We ran DFT (PBEsol) on As3SbSe2Te4 (Pm, #6) and found that its theoretical E_LUMO − E_HOMO is 0.000 eV.

We ran DFT (PBEsol) on Cl on the Se site (6-fold site) in a sheet of Sb4Se3Te3 (1 in 6) and found that its theoretical E_LUMO − E_HOMO is 0.000 eV.

When Mn6TeSe5 (R32, #155) is calculated with DFT (PBE), the theoretical E_LUMO − E_HOMO is 0.000 eV.

When Ba on the Na site in NbNaSe2 (P6_3/mmc, #194) (under +1.2% of biaxial strain in the (0001) plane, 25% Ba) is calculated with DFT (PBEsol) (remark: doubtful: the moment doesn't fit the electron count, so bands are partly filled on this k-mesh), the theoretical E_LUMO − E_HOMO is 0.000 eV.